Task: estimate the HSE06-D3(BJ)//r²SCAN+rVV10 result for the reaction O-H* + Ru(EtCp)2 → O-Ru(EtCp)* + EtCpH (Ru(EtCp)2 = bis(ethylcyclopentadienyl)ruthenium) on amorphous InGaZnO4 with 6.9 OH/nm² (1.16 nm² supercell) (remark: r2SCAN+rVV10 missed its lab check on barriers; crowded by its periodic images; one patch of a glass that a learned potential made; the slab has a lower form).
Answer: activation energy E_a referenced to the adsorbed state 2.11 eV